Compound, System, Functional, Remark, Result
free-standing (110) slab of tetragonal (P42/nmc) HfO2 with 6 cation layers, "indexed on a 3.6 × 3.6 × 5.2 Å cell, at +3% biaxial strain, bare, held to its symmetry", HSE06 on r²SCAN+rVV10 geometries, not checked against measurements; keeps its phase only while its symmetry is held, "surface energy γ (mean of both faces, relative to the equally strained crystal) 2.07 J/m^2; ΔE vs. unstrained bulk m-phase (P21/c) 818.5 meV per cation; size of the vacuum-level shift from one face to the other 0.00 eV"
a free-standing (101) film of 7 cation layers cut from monoclinic (P21/c) ZrO2, bare, r²SCAN on r²SCAN+rVV10 geometries, not checked against measurements, surface energy γ (mean of both faces) 1.69 J/m^2; energy difference E − E_m (m: bulk monoclinic P21/c phase) 627.0 meV per cation; size of the vacuum-level shift from one face to the other 0.00 eV